formula  case  method  remark  result
elementary step BH2OC(CH3)(CHC(CH3)(O))(ads) → acac(ads) + BH2(ads) on the Rh(111) surface  acac: acetylacetonate  RPBE//rev-vdW-DF2  -  energy of the transition state relative to the gas-phase reactant 0.87 eV
splitting of surface-bound SiH3OC(CH3)(CHC(CH3)(O)) into surface-bound acac and SiH3 fragments on the CoSi2(111) slab terminated by silicon  acac: acetylacetonate  rev-vdW-DF2  this method missed its lab check  energy of the transition state relative to the gas-phase reactant -0.44 eV
reaction Ru(C6H6)(chd)* → Ru(cyclo[CCHCHCHCHCH])(chd)* + H* on Ru(0001) precovered with 1.3 C6H6 per nm²  1.59 nm² cell, chd: 1,3-cyclohexadiene  optB88-vdW//rev-vdW-DF2  the same calculation in rev-vdW-DF2 missed its lab check on clean surfaces' barriers; the barrier may be too high, as the path starts above the reactants' lowest state; any barrier to entering the layer is left out  energy of the transition state relative to the gas-phase reactant -0.59 eV
the reaction Co(CO)3(NO)* → Co(CO)3* + NO* on Co(0001)  -  RPBE//rev-vdW-DF2  it probably has a faster way to split  energy of the transition state relative to the gas-phase reactant -0.50 eV
reaction SiI3N(C(CH3)(NCH3))(CH3)* → Me-amd* + SiI3* on Sc/Si-terminated ScSi(010) (axes c < a < b)  Me-amd: N,N'-dimethylacetamidinate  r2SCAN+rVV10//rev-vdW-DF2  the same calculation in rev-vdW-DF2 missed its lab check; it probably has a faster way to split; only an estimate, as no saddle converged; a reactant or product has no intact minimum  energy of the transition state relative to the gas-phase reactant -1.71 eV
the reaction cyclo[C(CH2CH3)CH2CH2CH2CH]* → cyclo[C(CH2CH3)CH2CH2CHCH]* + H* on Ru/Si-terminated CsCl-type RuSi(110)  -  RPBE//rev-vdW-DF2  -  energy of the transition state relative to the gas-phase reactant 1.67 eV
surface reaction Si2H6(ad) → SiH3SiH2(ad) + H(ad) on the Si termination of C54-TiSi2(111) in the presence of 10.3 preadsorbed Cl atoms per nm²  surface cell area 1.36 nm²  optB88-vdW//rev-vdW-DF2  the same calculation in rev-vdW-DF2 missed its lab check on clean surfaces' barriers; the layer has a lower arrangement that the search missed; the barrier may be too high, as the path starts above the reactants' lowest state; the surface itself rearranges; counts from the reactant's rearranged layer; the top may be too high, as its layer is in a higher form than the reactant's; may include a further rebuilding of the surface  energy of the transition state relative to the gas-phase reactant 1.24 eV
TaCl3_ads → TaCl2_ads + Cl_ads on silicon-terminated TaSi2(10-12)  -  r2SCAN+rVV10//rev-vdW-DF2  the same calculation in rev-vdW-DF2 missed its lab check; the saddle is mainly another motion than the bond's breaking  energy of the transition state relative to the gas-phase reactant -3.88 eV
Ni(CO)4(a) → Ni(CO)3(a) + CO(a), NiSi(111), Ni/Si termination  -  RPBE//rev-vdW-DF2  -  energy of the transition state relative to the gas-phase reactant 0.71 eV
reaction Cu(acac)2* → Cu(CH3C(O)CHC(CH2)O)(acac)* + H* on Al-terminated θ-CuAl2(001) precovered with 15.9 Al per nm²  1.83 nm² cell, acac: acetylacetonate  optB88-vdW//rev-vdW-DF2  the same calculation in rev-vdW-DF2 missed its lab check on clean surfaces' barriers  energy of the transition state relative to the gas-phase reactant -3.23 eV
the reaction MoO2Cl2* → MoOCl2* + O* on Mo(110) precovered with 8.0 Cl per nm²  1.12 nm² cell  RPBE//rev-vdW-DF2  the saddle has no imaginary mode on a rigid slab; the layer rearranges into a higher form than its reference, and a lower one may exist  energy of the transition state relative to the gas-phase reactant 1.85 eV; energy of the transition state less that on the clean surface, both relative to the gas 4.66 eV
reaction Ir(MeCp)(chd)* → Ir(cyclo[CH2CHCHCHCHCH])(MeCp)* + H* on Ir(111) precovered with 3.7 NH per nm²  1.61 nm² cell, chd: 1,3-cyclohexadiene  RPBE//rev-vdW-DF2  the barrier may be too high, as the path starts above the reactants' lowest state; the layer rearranges into a higher form than its reference, and a lower one may exist; the search may have missed a lower arrangement of the layer  energy of the transition state relative to the gas-phase reactant 2.04 eV
*SiI2(CH3)2 → *SiI(CH3)2 + *I over Cu(111)  -  RPBE//rev-vdW-DF2  -  energy of the transition state relative to the gas-phase reactant 1.09 eV
H loss from adsorbed SiHCl3 to give SiCl3* and H* on the Co/Si termination of CoSi(100) after preadsorption of 7.7 O atoms nm⁻²  surface cell area 1.17 nm²  r2SCAN+rVV10//rev-vdW-DF2  the same calculation in rev-vdW-DF2 missed its lab check on clean surfaces' barriers; the layer has a lower arrangement that the search missed; the surface itself rearranges; the energy of spin polarization is rev-vdW-DF2's; counts from the reactant's rearranged layer; the barrier may be too low, as DFT didn't follow the whole path; the slab's lower magnetic state isn't used  energy of the transition state relative to the gas-phase reactant -0.72 eV
the reaction SiBr3CH3* → SiBr3* + CH3* on Si-terminated hexagonal MoSi2(10-11)  -  RPBE//rev-vdW-DF2  -  energy of the transition state relative to the gas-phase reactant 2.00 eV
the reaction Al(CH3CH(CH2)CH3)2(CH3)* → Al(CH3CH(CH2)CH3)(CH3)* + CH3CH(CH2)CH3* on Al-terminated Al3Ta(110)  -  optB88-vdW//rev-vdW-DF2  the same calculation in rev-vdW-DF2 missed its lab check; the saddle has no imaginary mode on a rigid slab; the path may not begin at the reactant's pose  energy of the transition state relative to the gas-phase reactant -1.19 eV